Computed values

## the reactant complex of the gas-phase oxidative addition Rh(hfac)(CO) + HCl → RhH(hfac)Cl(CO), singlet; hfac: hexafluoroacetylacetonate
PW6B95-D3(BJ)//ωB97X-D3(BJ) results
remark: not checked against measurements
enthalpy change from the free reactants at 298 K: -82.7 kJ mol⁻¹